[PW6B95-D3(BJ)//ωB97X-D3(BJ)] encounter complex for gas-phase conversion of WBr₅ and SiH(CH₃)₃ into WHBr₄ and SiBr(CH₃)₃ by ligand exchange, doublet (remark: not checked against measurements; strong spin-orbit coupling is left out): H(298 K) − ΣH(free reactants, 298 K) = -54.8 kJ mol⁻¹
[PBE0-D3(BJ)//ωB97X-D3(BJ)] the reactant complex of the gas-phase protolysis InClI2 + HI → InI3 + HCl, singlet (remark: not checked against measurements): H(298 K) − ΣH(free reactants, 298 K) = -27.8 kJ mol⁻¹